## Ni substituting for Si at the coincidence interface of tetragonal MoSi<sub>2</sub>(110) with Ti-terminated TiN(111), most stable site, one solute atom per 0.71 nm², matched at 4:9 surface cells, rotated by 0.1°, TiN strained by 0.9% and 0.6%
r2SCAN meta-GGA results
remark: an idealized interface, with no sites tried inside the TiN
shortest Ni-Si distance from the solute: 2.38 Å
shortest Ni-Ti distance from the solute: 2.53 Å
shortest Ni-Mo distance from the solute: 2.67 Å
Bader charge of the Ni solute: -0.63 e
Hirshfeld magnetic moment of the Ni solute: 0.00 μB
Voronoi volume of the Ni solute: 13.7 Å³